| formula | symmetry | case | theory | remark | direction-averaged hole mass mh (harmonic mean) [m_0] |
|---|---|---|---|---|---|
| SnSi2O6 | C222 | +1.2% biaxial strain in the (001) plane | DFT (r2SCAN) | doubtful | 2.043 |